Simulation summary

r2SCAN+rVV10 gives Na4CdP2 (R-3m) (at 300 K) a frequency below which heat is carried in 100 nm grains (50%) of 60 cm-1 and a frequency below which heat is carried in 100 nm grains (90%) of 166 cm-1.

r2SCAN+rVV10 gives CuZn2GaTe4 (#121) a rms displacement along one axis at 298 K (Cu) of 0.126 Å, a rms displacement along one axis at 298 K (Zn) of 0.120 Å, a rms displacement along one axis at 298 K (Ga) of 0.107 Å and a rms displacement along one axis at 298 K (Te) of 0.102 Å.

HSE06 predicts that BaMg(SeO4)2 (#148) has an electronic permittivity of 2.82, a refractive index of 1.68, a birefringence of 0.044, a reflectance below the gap of 0.064 and an electronic polarisability of 14.9 Å³ per formula unit.

r²SCAN predicts that SrRh2As2 (#139) has a superconducting gap of 0.43 meV, a gap spread of 66 %, a London penetration depth of 62 nm, a coherence length of 140 nm, a Sommerfeld coefficient with phonon enhancement of 12 mJ/(K² mol of formula units) and a states of both spins at Fermi level of 0.59 per eV per atom.

r²SCAN predicts that alpha-NaCuPO4 (300 K) has a cubic forces at classical thermal displacements percent of harmonic of 15, a four phonon percent of heat carrying phonons scattering of 14 and a tunnelling percent of conductivity of 28.

r²SCAN gives AgGeO(AsO4) (#15) (300 K) a frequency below which heat is carried in 100 nm grains (50%) of 89 cm-1 and a frequency below which heat is carried in 100 nm grains (90%) of 330 cm-1.

r²SCAN gives spinel MnSc2Se4 a rms displacement along one axis at 298 K (Mn) of 0.105 Å, a rms displacement along one axis at 298 K (Sc) of 0.103 Å and a rms displacement along one axis at 298 K (Se) of 0.098 Å.

r2SCAN + SOC gives electrons in Ba3YB9O18 (P63/m) a Seebeck coefficient at 600 K (doping 1e+18 per cm³) of -499 μV/K, a Seebeck coefficient at 600 K (doping 1e+19 per cm³) of -303 μV/K, a Seebeck coefficient at 600 K (doping 1e+20 per cm³) of -123 μV/K and a Seebeck coefficient at 600 K (doping 1e+21 per cm³) of -13 μV/K.

r²SCAN gives GaCr4Se8 (#216) (remark: without LO-TO splitting) a top optical phonon of 283 cm⁻¹.

r²SCAN predicts that barium hexafluorostannate (BaSnF6) (#148) (300 K) has a lattice thermal conductivity within one 100 nm grain (a) of 1.6 W/(m K), a lattice thermal conductivity within one 100 nm grain (b) of 1.6 W/(m K) and a lattice thermal conductivity within one 100 nm grain (c) of 2.2 W/(m K).

HSE06 gives the 1s core orbital of oxygen in hexagonal lithium peroxide (#194) a binding energy from the valence band top of 529.43 eV.

r2SCAN+rVV10 gives gallium(III) telluride (Ga2Te3) (#44) (300 K) a median speed (heat carriers along the worst direction) of 1.0 km/s and a median lifetime (heat carriers along the worst direction) of 25 ps.